In2BP3O12 (P63/m, no. 176)
functional: r²SCAN shifted to the HSE06 gap
direct optical absorption onset E_onset at 1 μm⁻¹: 6.75 eV
calculated optical absorption onset relative to E_g: 0.69 eV
direct optical absorption onset E_onset at 10 μm⁻¹: 7.38 eV
direct optical absorption coefficient α at λ = 589 nm: 0.00 per μm
ideal solar conversion efficiency of a 0.5 micron thick PV cell without phonon-assisted absorption: 0.0 %

Sr2TbInS5 (Cmc21)
functional: r²SCAN shifted to the HSE06 gap
remark: 4f levels left out
direct optical absorption onset E_onset at 1 μm⁻¹: 2.95 eV
calculated optical absorption onset relative to E_g: 0.15 eV
direct optical absorption onset E_onset at 10 μm⁻¹: 3.80 eV
direct optical absorption coefficient α at λ = 589 nm: 0.00 per μm
ideal solar conversion efficiency of a 0.5 micron thick PV cell without phonon-assisted absorption: 5.2 %

Na2MnCl4 (Cmmm, no. 65)
functional: r²SCAN+U+rVV10 shifted to the HSE06 gap
direct optical absorption onset E_onset at 1 μm⁻¹: 6.15 eV
calculated optical absorption onset relative to E_g: 0.98 eV
direct optical absorption onset E_onset at 10 μm⁻¹: 6.89 eV
direct optical absorption coefficient α at λ = 589 nm: 0.00 per μm
ideal solar conversion efficiency of a 0.5 micron thick PV cell without phonon-assisted absorption: 0.0 %

K3LiNp2O6 (C2/m, no. 12)
functional: r²SCAN shifted to the HSE06 gap
direct optical absorption onset E_onset at 1 μm⁻¹: 3.35 eV
calculated optical absorption onset relative to E_g: 0.02 eV
direct optical absorption onset E_onset at 10 μm⁻¹: 3.42 eV
direct optical absorption coefficient α at λ = 589 nm: 0.00 per μm
ideal solar conversion efficiency of a 0.5 micron thick PV cell without phonon-assisted absorption: 2.0 %

BaGa2GeO6 (C2/c)
functional: r²SCAN shifted to the HSE06 gap
direct optical absorption onset E_onset at 1 μm⁻¹: 4.52 eV
calculated optical absorption onset relative to E_g: 0.20 eV
direct optical absorption onset E_onset at 10 μm⁻¹: 5.54 eV
direct optical absorption coefficient α at λ = 589 nm: 0.00 per μm
ideal solar conversion efficiency of a 0.5 micron thick PV cell without phonon-assisted absorption: 0.0 %

LiNiInF6 (P42nm, no. 102)
functional: r²SCAN+U shifted to the HSE06 gap
direct optical absorption onset E_onset at 1 μm⁻¹: 6.37 eV
calculated optical absorption onset relative to E_g: 0.74 eV
direct optical absorption onset E_onset at 10 μm⁻¹: 7.43 eV
direct optical absorption coefficient α at λ = 589 nm: 0.00 per μm
ideal solar conversion efficiency of a 0.5 micron thick PV cell without phonon-assisted absorption: 0.0 %

Ca3Cu2O4Cl2 (I4/mmm, no. 139)
functional: r²SCAN shifted to the HSE06 gap
direct optical absorption onset E_onset at 1 μm⁻¹: 3.63 eV
calculated optical absorption onset relative to E_g: 0.91 eV
direct optical absorption onset E_onset at 10 μm⁻¹: 3.63 eV
direct optical absorption coefficient α at λ = 589 nm: 0.00 per μm
ideal solar conversion efficiency of a 0.5 micron thick PV cell without phonon-assisted absorption: 0.6 %

CsRb2F3 (Immm, no. 71)
functional: r²SCAN shifted to the HSE06 gap
direct optical absorption onset E_onset at 1 μm⁻¹: 7.67 eV
calculated optical absorption onset relative to E_g: 0.36 eV
direct optical absorption onset E_onset at 10 μm⁻¹: 8.55 eV
direct optical absorption coefficient α at λ = 589 nm: 0.00 per μm
ideal solar conversion efficiency of a 0.5 micron thick PV cell without phonon-assisted absorption: 0.0 %

PON (P32, no. 145)
functional: r²SCAN shifted to the HSE06 gap
direct optical absorption onset E_onset at 1 μm⁻¹: 7.42 eV
calculated optical absorption onset relative to E_g: 0.25 eV
direct optical absorption onset E_onset at 10 μm⁻¹: 7.44 eV
direct optical absorption coefficient α at λ = 589 nm: 0.00 per μm
ideal solar conversion efficiency of a 0.5 micron thick PV cell without phonon-assisted absorption: 0.0 %

FrIO3 (R3m)
functional: r²SCAN shifted to the HSE06 gap
direct optical absorption onset E_onset at 1 μm⁻¹: 4.44 eV
calculated optical absorption onset relative to E_g: 0.01 eV
direct optical absorption onset E_onset at 10 μm⁻¹: 4.97 eV
direct optical absorption coefficient α at λ = 589 nm: 0.00 per μm
ideal solar conversion efficiency of a 0.5 micron thick PV cell without phonon-assisted absorption: 0.0 %

NaMg(SO4)F·2H2O (P21/m, no. 11)
functional: r²SCAN shifted to the HSE06 gap
direct optical absorption onset E_onset at 1 μm⁻¹: 8.70 eV
calculated optical absorption onset relative to E_g: 1.49 eV
direct optical absorption onset E_onset at 10 μm⁻¹: 9.32 eV
direct optical absorption coefficient α at λ = 589 nm: 0.00 per μm
ideal solar conversion efficiency of a 0.5 micron thick PV cell without phonon-assisted absorption: 0.0 %

Pd2OF2 (I41/amd, no. 141)
functional: r²SCAN shifted to the HSE06 gap
direct optical absorption onset E_onset at 1 μm⁻¹: 2.92 eV
calculated optical absorption onset relative to E_g: 0.01 eV
direct optical absorption onset E_onset at 10 μm⁻¹: 3.09 eV
direct optical absorption coefficient α at λ = 589 nm: 0.00 per μm
ideal solar conversion efficiency of a 0.5 micron thick PV cell without phonon-assisted absorption: 5.5 %

TlAsO3 (P-31c, no. 163)
functional: r²SCAN+rVV10 shifted to the HSE06 gap
direct optical absorption onset E_onset at 1 μm⁻¹: 3.53 eV
calculated optical absorption onset relative to E_g: 0.58 eV
direct optical absorption onset E_onset at 10 μm⁻¹: 4.17 eV
direct optical absorption coefficient α at λ = 589 nm: 0.00 per μm
ideal solar conversion efficiency of a 0.5 micron thick PV cell without phonon-assisted absorption: 0.9 %

MgZn7O8 (Cm)
functional: r²SCAN shifted to the HSE06 gap
direct optical absorption onset E_onset at 1 μm⁻¹: 2.84 eV
calculated optical absorption onset relative to E_g: 0.02 eV
direct optical absorption onset E_onset at 10 μm⁻¹: 3.53 eV
direct optical absorption coefficient α at λ = 589 nm: 0.00 per μm
ideal solar conversion efficiency of a 0.5 micron thick PV cell without phonon-assisted absorption: 6.5 %

CsTl2V3F12 (R-3m, no. 166)
functional: r²SCAN+U shifted to the HSE06 gap
direct optical absorption onset E_onset at 1 μm⁻¹: 3.49 eV
calculated optical absorption onset relative to E_g: 0.31 eV
direct optical absorption onset E_onset at 10 μm⁻¹: 7.06 eV
direct optical absorption coefficient α at λ = 589 nm: 0.00 per μm
ideal solar conversion efficiency of a 0.5 micron thick PV cell without phonon-assisted absorption: 1.0 %

C7H10CuN2O6 (P-1, no. 2)
functional: r²SCAN+rVV10 shifted to the HSE06 gap
direct optical absorption onset E_onset at 1 μm⁻¹: 2.94 eV
calculated optical absorption onset relative to E_g: 0.05 eV
direct optical absorption onset E_onset at 10 μm⁻¹: 3.47 eV
direct optical absorption coefficient α at λ = 589 nm: 0.00 per μm
ideal solar conversion efficiency of a 0.5 micron thick PV cell without phonon-assisted absorption: 5.0 %

CaZnSi3O8 (P-1)
functional: r²SCAN shifted to the HSE06 gap
direct optical absorption onset E_onset at 1 μm⁻¹: 6.60 eV
calculated optical absorption onset relative to E_g: 0.52 eV
direct optical absorption onset E_onset at 10 μm⁻¹: 7.79 eV
direct optical absorption coefficient α at λ = 589 nm: 0.00 per μm
ideal solar conversion efficiency of a 0.5 micron thick PV cell without phonon-assisted absorption: 0.0 %

RbTl2Ga3F12 (R-3m, no. 166)
functional: r²SCAN shifted to the HSE06 gap
direct optical absorption onset E_onset at 1 μm⁻¹: 6.47 eV
calculated optical absorption onset relative to E_g: 0.12 eV
direct optical absorption onset E_onset at 10 μm⁻¹: 6.58 eV
direct optical absorption coefficient α at λ = 589 nm: 0.00 per μm
ideal solar conversion efficiency of a 0.5 micron thick PV cell without phonon-assisted absorption: 0.0 %

BeCoSi2O6 (Ibam)
functional: r²SCAN+U shifted to the HSE06 gap
direct optical absorption onset E_onset at 1 μm⁻¹: 5.38 eV
calculated optical absorption onset relative to E_g: 0.32 eV
direct optical absorption onset E_onset at 10 μm⁻¹: 7.03 eV
direct optical absorption coefficient α at λ = 589 nm: 0.00 per μm
ideal solar conversion efficiency of a 0.5 micron thick PV cell without phonon-assisted absorption: 0.0 %

CsFeInF6 (C2)
functional: r²SCAN+U shifted to the HSE06 gap
direct optical absorption onset E_onset at 1 μm⁻¹: 6.04 eV
calculated optical absorption onset relative to E_g: 3.22 eV
direct optical absorption onset E_onset at 10 μm⁻¹: 7.57 eV
direct optical absorption coefficient α at λ = 589 nm: 0.00 per μm
ideal solar conversion efficiency of a 0.5 micron thick PV cell without phonon-assisted absorption: 0.3 %

raspite (PbWO4)
functional: r²SCAN shifted to the HSE06 gap
direct optical absorption onset E_onset at 1 μm⁻¹: 4.08 eV
calculated optical absorption onset relative to E_g: 0.15 eV
direct optical absorption onset E_onset at 10 μm⁻¹: 4.67 eV
direct optical absorption coefficient α at λ = 589 nm: 0.00 per μm
ideal solar conversion efficiency of a 0.5 micron thick PV cell without phonon-assisted absorption: 0.0 %

CaLaAlO4 (I4mm, no. 107)
functional: r²SCAN shifted to the HSE06 gap
direct optical absorption onset E_onset at 1 μm⁻¹: 5.41 eV
calculated optical absorption onset relative to E_g: 0.93 eV
direct optical absorption onset E_onset at 10 μm⁻¹: 6.42 eV
direct optical absorption coefficient α at λ = 589 nm: 0.00 per μm
ideal solar conversion efficiency of a 0.5 micron thick PV cell without phonon-assisted absorption: 0.0 %

Rb3NaBe2H8 (P-3m1, no. 164)
functional: r²SCAN shifted to the HSE06 gap
direct optical absorption onset E_onset at 1 μm⁻¹: 5.83 eV
calculated optical absorption onset relative to E_g: 0.36 eV
direct optical absorption onset E_onset at 10 μm⁻¹: 6.26 eV
direct optical absorption coefficient α at λ = 589 nm: 0.00 per μm
ideal solar conversion efficiency of a 0.5 micron thick PV cell without phonon-assisted absorption: 0.0 %

AsOF (P21, no. 4)
functional: r²SCAN+rVV10 shifted to the HSE06 gap
direct optical absorption onset E_onset at 1 μm⁻¹: 5.68 eV
calculated optical absorption onset relative to E_g: 0.24 eV
direct optical absorption onset E_onset at 10 μm⁻¹: 6.02 eV
direct optical absorption coefficient α at λ = 589 nm: 0.00 per μm
ideal solar conversion efficiency of a 0.5 micron thick PV cell without phonon-assisted absorption: 0.0 %

Mg2PH (R-3m, no. 166)
functional: r²SCAN shifted to the HSE06 gap
direct optical absorption onset E_onset at 1 μm⁻¹: 3.62 eV
calculated optical absorption onset relative to E_g: 0.94 eV
direct optical absorption onset E_onset at 10 μm⁻¹: 4.02 eV
direct optical absorption coefficient α at λ = 589 nm: 0.00 per μm
ideal solar conversion efficiency of a 0.5 micron thick PV cell without phonon-assisted absorption: 0.6 %

GaVO4 (Pnc2, no. 30)
functional: r²SCAN shifted to the HSE06 gap
direct optical absorption onset E_onset at 1 μm⁻¹: 3.50 eV
calculated optical absorption onset relative to E_g: 0.09 eV
direct optical absorption onset E_onset at 10 μm⁻¹: 3.56 eV
direct optical absorption coefficient α at λ = 589 nm: 0.00 per μm
ideal solar conversion efficiency of a 0.5 micron thick PV cell without phonon-assisted absorption: 1.2 %

P2-NaCoO2 (P63/mmc)
functional: r²SCAN+U shifted to the HSE06 gap
direct optical absorption onset E_onset at 1 μm⁻¹: 4.16 eV
calculated optical absorption onset relative to E_g: 0.12 eV
direct optical absorption onset E_onset at 10 μm⁻¹: 4.44 eV
direct optical absorption coefficient α at λ = 589 nm: 0.00 per μm
ideal solar conversion efficiency of a 0.5 micron thick PV cell without phonon-assisted absorption: 0.0 %

MgO (P3m1, no. 156)
functional: r²SCAN shifted to the HSE06 gap
direct optical absorption onset E_onset at 1 μm⁻¹: 5.26 eV
calculated optical absorption onset relative to E_g: 0.04 eV
direct optical absorption onset E_onset at 10 μm⁻¹: 5.78 eV
direct optical absorption coefficient α at λ = 589 nm: 0.00 per μm
ideal solar conversion efficiency of a 0.5 micron thick PV cell without phonon-assisted absorption: 0.0 %

CsAg2IBr2 (P21/m, no. 11)
functional: r²SCAN+rVV10 shifted to the HSE06 gap
direct optical absorption onset E_onset at 1 μm⁻¹: 3.26 eV
calculated optical absorption onset relative to E_g: 0.14 eV
direct optical absorption onset E_onset at 10 μm⁻¹: 4.06 eV
direct optical absorption coefficient α at λ = 589 nm: 0.00 per μm
ideal solar conversion efficiency of a 0.5 micron thick PV cell without phonon-assisted absorption: 2.5 %

K2Li2ZrO4 (C2/m)
functional: r²SCAN shifted to the HSE06 gap
direct optical absorption onset E_onset at 1 μm⁻¹: 5.58 eV
calculated optical absorption onset relative to E_g: 0.25 eV
direct optical absorption onset E_onset at 10 μm⁻¹: 6.26 eV
direct optical absorption coefficient α at λ = 589 nm: 0.00 per μm
ideal solar conversion efficiency of a 0.5 micron thick PV cell without phonon-assisted absorption: 0.0 %

CaY2O4 (Pnma, no. 62)
functional: r²SCAN shifted to the HSE06 gap
direct optical absorption onset E_onset at 1 μm⁻¹: 5.89 eV
calculated optical absorption onset relative to E_g: 0.58 eV
direct optical absorption onset E_onset at 10 μm⁻¹: 6.27 eV
direct optical absorption coefficient α at λ = 589 nm: 0.00 per μm
ideal solar conversion efficiency of a 0.5 micron thick PV cell without phonon-assisted absorption: 0.0 %

SrPb(OH)2Br2 (Cm)
functional: r²SCAN shifted to the HSE06 gap
direct optical absorption onset E_onset at 1 μm⁻¹: 4.22 eV
calculated optical absorption onset relative to E_g: 0.02 eV
direct optical absorption onset E_onset at 10 μm⁻¹: 4.78 eV
direct optical absorption coefficient α at λ = 589 nm: 0.00 per μm
ideal solar conversion efficiency of a 0.5 micron thick PV cell without phonon-assisted absorption: 0.0 %